Calculated properties

Crystal  Symmetry  Case  Method  Remark  ΔE_f [eV per atom]
InAuBr₄  P3m1, no. 156  -  PBE+D3(BJ)  -  -0.5
PbHF  F-43m  -  LAK  -  -1.2
Al₄TeSe₂S  P3m1, no. 156  -  PET-MAD-S 1.6+D3(BJ) (machine-learned potential)  -  -0.7
NbOTe  Pmn2₁, no. 31  -  PBE  doubtful: it includes the strain energy of another functional's geometry  -1.2
CdZn2STe2  Cm  -  PBEsol  -  -0.5
Cs₂Ge₂Cl₃I₃  P-4m2, no. 115  -  PBEsol  -  -1.2
MgCd₂N₂  I4/mmm, no. 139  -  PBE  doubtful: it includes the strain energy of another functional's geometry  0.2
Mg3Zn5O8  P3m1  P3m1 order with 25% unlike pairs  MACE-MPA-0 (machine-learned potential)  -  -2.0
In₃BN₄  Pm, no. 6  -  PET-OMAD-S (machine-learned potential)  -  0.0
GaInAsSb  Pmm2, no. 25  -  PET-MAD-S 1.6 (machine-learned potential)  -  -0.3
Tl₃Au  Pm-3n, no. 223  -  optB88-vdW  -  0.1
Ga₃In₅S₈  P3m1, no. 156  -  MACE-MPA-0+D3(BJ) (machine-learned potential)  -  -0.6
LaAlPAs  Pmm2  -  PBE  -  -0.7
Nb2WMoSe8  Pmm2  -  r2SCAN+D3(BJ)  -  -0.8
Al₉NbW₂  P-1, no. 2  -  PBEsol  doubtful: it includes the strain energy of another functional's geometry  -0.2
WMo3N4  P2/m  -  PBE  doubtful: it includes the strain energy of another functional's geometry  -0.4
FeRu  Pm-3m, no. 221  -  r2SCAN  doubtful: it includes the strain energy of another functional's geometry  0.1
PdCo₆  P-3m1, no. 164  -  PBE  doubtful: it includes the strain energy of another functional's geometry  0.1
InAgAu₂  P-6m2, no. 187  -  PET-OMat-S (machine-learned potential)  -  -0.1
NbTiSr₂O₆  P4/mmm, no. 123  -  RPBE  doubtful: it includes the strain energy of another functional's geometry  -2.8
Cd₅PbS₂Se₄  Cm, no. 8  -  PBEsol  -  -0.5
Mg₃FeS₈  R-3, no. 148  -  PBEsol  -  -0.8
MgGeO₂I₂  Pmm2, no. 25  -  LDA  doubtful: it includes the strain energy of another functional's geometry  -1.6
MoCrO₆  Cmmm, no. 65  -  r2SCAN  -  -1.6
SnPI  P3m1, no. 156  -  vdW-DF2  -  -0.2
AlInScN₃  P3m1, no. 156  -  PBE  -  -0.8
ZrTiN2  C2/m  C2/m order  PBEsol  -  -1.9
Al2NP  P3m1  -  PBE  -  -0.7
CoRu₂  P-62m, no. 189  -  PET-OMat-S (machine-learned potential)  -  0.1
Ba2PbSb2  Cmc21  -  PET-OMat-S (machine-learned potential)  -  -0.8
Bi₂ZrCu₂  P-3m1, no. 164  -  PBE  doubtful: it includes the strain energy of another functional's geometry  -0.1
W₃V  Cmmm, no. 65  -  AM05  -  -0.1